crystal  functional  remark  E_f^0 (hcp Mg and solid Se references) [eV]
Se-site Mg in free-standing 2H-WSe₂ single layer  rev-vdW-DF2  not checked against measurements  3.08